PBEsol ΔSCF on r2SCAN+rVV10 geometries run on AlN(0001), with NH2 on three in four of the top Al atoms and NH3 on the rest, Al atom (bonded to 3 C, and to N of the surface) of intact adsorbed AlEt3, coverage 1.00 per nm² (remark: its lab check passed, but had no case like this; the slab has an unscreened polarization field; the slab's own field lowers the top's lines by roughly 0.55 eV against the substrate's) finished: Al 2p3/2 core-level shift with respect to the substrate line = -1.22 eV